First-principles data

crystal & space group & system & theory & remark & result \\
\hline
oxygen interstitial in an amorphous Al$_{2}$O$_{3}$ capacitor stack with Pt(111) electrodes & - & N = 9.9×10¹³ cm⁻², 1.5 Å from the electrode's outermost plane at interface 2 & LAK & one site in one model; includes a wider rearrangement of the stack; run without spin; not checked against measurements & formation energy with E$_{F}$ at the electrode Fermi level, relative to O$_{2}$ molecules -1.21 eV \\
the reaction cyclo[C(CH2)CHCHCHCH]* → cyclo[C(CH2)CCHCHCH]* + H* on Pt(111) & - & - & rev-vdW-DF2 & - & C-H separation at the saddle point for the dissociating bond 1.69 Å; magnitude of the imaginary frequency at the transition state in the rigid-slab approximation 796 1/cm; net adsorbate charge at the transition state from Bader analysis 0.05 e; ΔE$_{ZPE}$‡ for the forward reaction -0.17 eV \\
fragmentation of surface-bound SiCl$_{3}$CH$_{3}$ into CH$_{3}$ and SiCl$_{3}$ adsorbates on ZrSi$_{2}$(021) (Si as the terminating layer, unit cell edges c < a < b) & - & - & harmonic transition-state theory on rev-vdW-DF2 & this method missed its lab check on barriers & decadic logarithm of the forward rate coefficient in s⁻¹ at 200 °C -4.6; decadic logarithm of the forward rate coefficient in s⁻¹ at 300 °C -1.7; decadic logarithm of the forward rate coefficient in s⁻¹ at 400 °C 0.4; 300 °C reverse rate constant per site at unit coverages, log10(k/s⁻¹) -11.0; log10 of the fraction of gas-phase collisions with the surface that lead to reaction at 300 °C -14.6 \\
the gas-phase reaction CHF3 → CF2 + HF & - & - & r2SCAN+rVV10//PBE0-D3(BJ) & the same calculation in ωB97M-V missed its lab check on main-group barriers & ΔH‡(298 K), single step 278.2 kJ/mol \\
N$_{2}$H$_{4}$* dissociation to 2 NH$_{2}$* on Ni(111) & - & - & optB88-vdW//rev-vdW-DF2 & not checked against measurements & reaction energy with each species adsorbed separately -1.46 eV \\
InGaZnO$_{4}$ in the amorphous phase & - & In atom (bonded to 5 O at 2.00 to 2.25 Å), pristine, quenched model 7 & LAK on r2SCAN geometries & such values missed their lab check, which had only other elements; a learned potential made the glass; the sign means little, as η is near 1 & ¹¹⁵In quadrupole coupling C_Q (eQV_zz/h) -142 MHz \\
methylated amorphous SiO$_{2}$ with 2.8 × 10¹⁴ Si-CH$_{3}$/cm² and 1.4 × 10¹⁴ OH/cm² (SiOCH model) & - & pinacolborane adsorbed, 1.45 nm² surface unit cell & optB88-vdW//r2SCAN+rVV10 & not checked against measurements; one patch of a glass that a learned potential made; the slab may have a lower form & energy change on adsorption of the intact molecule (negative if bound) -0.96 eV \\
gas-phase reaction HfI4 + H2O → HfI3(OH) + HI & - & - & ωB97M(2)//PBE0-D3(BJ) & not checked against measurements; the barrier from the reactants' complex may be much higher & apparent enthalpy barrier of the single step at 298 K, relative to infinitely separated reactants 26.3 kJ/mol \\
amorphous indium gallium zinc oxide with an atomic ratio of In:Ga:Zn = 10:1:1 & - & O atom (neighbours In at 2.04 Å (which has 4 O), In at 2.07 Å (5 O), In at 2.15 Å (5 O); 2.58 Å from the defect) at an O vacancy holding one H (charge +1; as H on metal; the missing O was bonded to 3 In; nearest metals In at 2.0 Å, In at 2.3 Å, In at 2.4 Å, In at 3.1 Å and In at 3.6 Å) & LAK on r2SCAN geometries & such values missed their lab check; a learned potential made the glass & ¹⁷O C_Q 4.85 MHz; asymmetry parameter η of the electric field gradient tensor 0.31 \\
amorphous HfO2 with 6.7 OH per nm² & - & reaction Ru(tmm)(CO)3 → Ru(tmm)(CO)2* + CO (Ru(tmm)(CO)3 = tricarbonyl(trimethylenemethane)ruthenium) at a full inhibitor layer of 3-hexyne (bound by hexyne + H* → C6H11*; 2.5 per nm²), 1.19 nm² cell, gas at 10 Pa & transition-state theory on ωB97M-V//r2SCAN+rVV10 & not checked against measurements; a higher saddle may lie on the way; from a constrained structure, not a true saddle; one patch of a glass that a learned potential made; the separated products may be too high; with estimated vibrations & base-10 logarithm of the per-site net rate in s⁻¹ at 150 °C, assuming no competing reactions -35.9; base-10 logarithm of the per-site net rate in s⁻¹ at 250 °C, assuming no competing reactions -29.1; base-10 logarithm of the per-site net rate in s⁻¹ at 350 °C, assuming no competing reactions -24.5 \\
amorphous indium gallium zinc oxide with an atomic ratio of In:Ga:Zn = 4:2:3 & - & In atom (neighbours O at 2.11, 2.13, 2.14, 2.15 and 2.16 Å; nearest metal Zn at 3.03 Å; 3.25 Å from the defect) at an O vacancy (charge +1; the missing O was bonded to 1 In, 1 Ga and 1 Zn; nearest metals Ga at 1.7 Å, In at 2.0 Å, Zn at 2.3 Å, In at 3.2 Å and Zn at 3.4 Å) & LAK on r2SCAN geometries & a learned potential made the glass; this form is never the stable one in HSE06 & spin-up minus spin-down s-electron count in the atomic PAW sphere -0.001 electrons; p-projected spin density integrated over the atomic PAW sphere -0.002 electrons; d component of the site-projected spin magnetisation (PAW sphere) 0.000 electrons \\
amorphous MoO3 with 4.1 OH per nm² (a model of molybdenum's native oxide) & - & reaction O-H* + MoCl5 → O-MoCl4* + HCl at a full inhibitor layer of 3-hexyne (bound by hexyne + H* → C6H11*; 2.7 per nm²), 1.46 nm² cell & r2SCAN+rVV10 & not checked against measurements; a higher saddle may lie on the way; from a constrained structure, not a true saddle; one patch of a glass that a learned potential made; the products lie above the transition state & ΔE‡ relative to the separated reactants -0.12 eV; ΔE‡ shift of the TS level by the inhibitor (inhibited − uninhibited, best site on each) 0.17 eV \\
Sn at the Cu(111)/Al-terminated wurtzite AlN(0001) coincidence interface & - & solute coverage 1 atom per 0.72 nm², 13:9 coincidence cell, 13.9° rotation, AlN strained -2.2% and -2.2% & RPBE & not checked against measurements; an idealized interface, with no sites tried inside the AlN & solute segregation energy to the lowest-energy site from a substitutional site in bulk Cu (negative if bound) -0.36 eV \\
amorphous indium zinc oxide (1:1 In:Zn) with one O replaced by Cl & - & E$_{F}$ at CBM, vs. ½Cl$_{2}$ and ½O$_{2}$, original O-site coordination: 1 Zn (1.97 Å) + 3 In (2.17, 2.17, 2.22 Å) & HISS & a learned potential made the glass; not checked against measurements; one site in one model & E$_{form}$, charge state +1 1.66 eV \\
clean β-Ga$_{2}$O$_{3}$(010) surface & - & surface Ga atom (bonded to 3 O, and to Cl of the adsorbate; 0.1 Å above the adsorbate-free surface's top heavy atom) beside the adsorbed product of the step MoO2Cl2 → MoO2Cl* + Cl*, areal coverage of 0.73 per square nanometer & r2SCAN+rVV10 & the surface is metastable, as it has a lower form; the product may have lower forms & smallest bond length d(Ga–O) 1.75 Å; d$_{max}$(Ga–O) 1.92 Å; Ga–Cl bond length to the adsorbate 2.26 Å \\
the gas-phase dissociation Mo(iPrCp)2H2 → Mo(iPrCp)2H + H & - & - & PBE0-D3(BJ)//ωB97X-D3(BJ) & not checked against measurements & bond strength (BDE, 0 K) 2.71 eV \\
Rb–Zr pair (neutral atoms, isolated) & - & lowest-energy state found, with respect to the isolated atoms & scalar-relativistic MP2 & not checked against measurements & two-body interaction energy at 1.4 Å separation 43.55 eV; two-body interaction energy at 1.5 Å separation 30.14 eV; two-body interaction energy at 1.6 Å separation 20.86 eV; two-body interaction energy at 1.8 Å separation 9.839 eV; two-body interaction energy at 2 Å separation 4.612 eV; two-body interaction energy at 2.2 Å separation 2.165 eV \\
amorphous indium gallium zinc oxide with an atomic ratio of In:Ga:Zn = 3:1:2 & - & Zn atom (bonded to 4 O; 2.28 Å from the defect) at an O vacancy (charge 0; the missing O was bonded to 2 In and 2 Zn; nearest metals Zn at 1.7 Å, In at 2.0 Å, Zn at 2.3 Å, In at 2.5 Å and In at 3.2 Å) & HSE06 on r2SCAN geometries & such values missed their lab check; a learned potential made the glass; it may ionize in a larger cell & C_Q(⁶⁷Zn) 27.2 MHz \\
nucleophilic cleavage by F⁻ of the Si–N bond in the Si(OH)$_{3}$-NHSiH$_{3}$ cluster model of Si3N4 in aqueous media & - & no further explicit waters, etchant at 1 mol/L, associative path & ωB97M-V/SMD//B3LYP-D4 & this method missed its lab check; with so few waters the separated reactants lie too high, so the etchant seems too reactive; ωB97M-V's Si-N barriers are far below those from measured etch rates & electronic part (gas phase) of the Gibbs activation barrier at 25 °C 54.2 kJ/mol; ΔΔG‡_solv (continuum model, 25 °C) 37.3 kJ/mol; contribution of the zero-point energy change to the free energy of activation at 25 °C -9.5 kJ/mol; thermal enthalpy component of the free energy barrier at 25 °C 0.1 kJ/mol; −TΔS‡ at 25 °C -2.3 kJ/mol \\
the aqueous cleavage of the Ga-Sb bond of Ga(OH)2(H2O)-SbH2 (a cluster model of GaSb) by water & - & 3 further explicit waters, in pure water, hydrolysis & PBE0-D3(BJ)/SMD//B3LYP-D4 & this method missed its lab check; includes the metal's uptake of water; the metal may hold too few waters & reactant-complex free energy at 25 °C, referenced to the free reactants -10.9 kJ/mol; free energy ΔG at 25 °C of the first activated complex, for transfer of H, taking the separated reactants as zero 84.1 kJ/mol; free-energy change at 25 °C from the separated reactants to the intermediate with the bond unbroken and no new group besides water on the metal 50.5 kJ/mol; Gibbs energy of the second transition state relative to the separated reactants (Ga-O forms and Ga-Sb breaks, 25 °C) 65.0 kJ/mol; Gibbs free energy change from the separated reactants to the product complex at 25 °C 11.3 kJ/mol \\
a-Si$_{3}$N$_{4}$ [4.3 NH$_{2}$ + 4.3 NH per nm²] in comparison with a-SiO$_{2}$ [4.1 OH per nm²] & - & initial uptake of (benzene)(1,3-cyclohexadiene)ruthenium with no inhibitor, 10 Pa precursor partial pressure & transition-state theory on ωB97M-V//r2SCAN+rVV10 (no better than guessing on published processes) & r2SCAN+rVV10 missed its lab check on sticking probabilities; first steps on ideal surfaces, not a film's selectivity; one patch of a glass that a learned potential made; the limits are for a further step that takes 1 s or no time; the slab has a lower form; this approach missed its lab check on selectivity; uptake on Si3N4 may be too low; uptake on SiO2 may be too low & lower limit of log10(uptake rate on Si$_{3}$N$_{4}$ / uptake rate on SiO$_{2}$) at 150 °C -19.4; lower limit of log10(uptake rate on Si$_{3}$N$_{4}$ / uptake rate on SiO$_{2}$) at 250 °C -18.3; upper estimate of the log10 relative uptake rate, Si$_{3}$N$_{4}$ versus SiO$_{2}$, at 150 °C -15.9; upper estimate of the log10 relative uptake rate, Si$_{3}$N$_{4}$ versus SiO$_{2}$, at 250 °C -10.1 \\
δ-AuSn & P63/mmc & - & HSE06 hybrid DFT & not checked against measurements & product of bulk resistivity and electron mean free path for current along a, with constant mean free path 10.4 ×10⁻¹⁶ Ω m²; (ρ₀λ)_c, constant mean free path 12.3 ×10⁻¹⁶ Ω m²; product of bulk resistivity and electron mean free path, averaged over current directions, with constant mean free path 11.0 ×10⁻¹⁶ Ω m² \\
reaction Al(EtCp)(CH3)2* → Al(CH3)2* + (EtCp)* on Al/Co-terminated CoAl(110) & - & - & optB88-vdW//rev-vdW-DF2 & this method puts whole depositions too far uphill & reaction energy with each species adsorbed separately -0.12 eV \\
β-Si$_{3}$N$_{4}$(0001) with a mixed termination of 6.0 NH$_{2}$ nm⁻² and 6.0 NH nm⁻² & - & etch step (*N)2(*NH)GeF + H2O(g) → (*N)2GeF(OH)···*NH2 (H2O adding across the Ge-N back bond (to *NH); Ge in place of the reacting Si atom), 1.50 nm² supercell & HSE06-D3(BJ)//r2SCAN+rVV10 & - & calculated band gap of the thin slab before the reaction step, including surface states 4.38 eV; HOMO level of the slab before the etch step (E$_{vac}$ = 0) -5.09 eV; LUMO level of the slab before the etch step (E$_{vac}$ = 0) -0.70 eV; calculated electronic band gap of the thin slab in the transition structure, with surface states included 4.44 eV; calculated E$_{gap}$ (thin slab, incl. surface states, products adsorbed) 4.34 eV \\
initially unpassivated, dimerized silicon (100) in the buckled p(2×2) structure, after taking up 5.1 HF per nm² by adsorption & - & surface unit cell of 1.18 nm² & r2SCAN+rVV10 & a rebuilt layer, which a real surface needn't reach; from a provisional projection & ICOHP(F-Si), mean for added F bonded to 1 Si -8.31 eV; mean BO(F–Si) by ICOBI, added F bonded to 1 Si 0.67 \\
wurtzite AlN doped with 33.3% Sc on the cation sites, with the dopants aligned in continuous columns along the c axis & - & relaxed lattice, Al$_{32}$Sc$_{16}$N$_{48}$ simulation cell & HSE06 hybrid DFT & this method missed its lab check & calculated electronic band gap (counting any defect levels) 4.59 eV \\
the gas-phase dissociative electron attachment e⁻ + POF → PO⁻ + F & - & - & B2GP-PLYP-D3(BJ)//ωB97X-D3(BJ) & not checked against measurements & thermodynamic energy threshold E$_{thr}$ at 0 K 4.46 eV \\
CH3C(CH3)NCHC adsorbed on Si-terminated CoSi2(111) & - & - & rev-vdW-DF2 & this method missed its lab check & formation energy (gas-phase references: CH$_{4}$, NH$_{3}$, H$_{2}$) 5.24 eV \\
NH2 adsorbed on Mo(110) precovered with 1.7 C6H6 per nm² & - & 1.75 nm² cell & optB88-vdW//rev-vdW-DF2 & the same calculation in rev-vdW-DF2 missed its lab check on clean surfaces; the clean surface's cell may differ in width & coverage-induced change in adsorption energy from the clean surface (positive if weaker) 0.08 eV \\
amorphous In-Ga-Zn oxide (In:Ga:Zn = 4:1:1) & - & In atom (bonded to 6 O; 3.94 Å from the defect) at an O vacancy holding two H (charge +2; as one H on metal and a hydroxyl; the missing O was bonded to 3 In and 1 Zn; nearest metals Zn at 1.9 Å, In at 2.1 Å, In at 2.2 Å, In at 2.4 Å and In at 3.6 Å) & HSE06 on r2SCAN geometries & such values missed their lab check, which had only other elements; a learned potential made the glass & ¹¹⁵In quadrupole coupling C_Q (eQV_zz/h) 155 MHz \\
one Se atom on free-standing monolayer 1H-WS2 with one S vacancy in the upper face & - & - & rev-vdW-DF2 on r2SCAN+rVV10 geometries & barely checked against measurements & adsorption energy at the most favorable site (isolated-atom reference, positive if exothermic) 5.37 eV \\
Σ41 (443)[1-10] symmetric tilt grain boundary in fcc Cu & - & - & r2SCAN + Landauer transport & this method missed its lab check; a lower structure may exist; may depend on the cell's size; the boundary changed form in its last relaxation & RA product 0.140 fΩ m²; electron reflection coefficient R (mean) 13.5 %; Landauer conductance per unit area 0.9662 ×10¹⁵ S/m² \\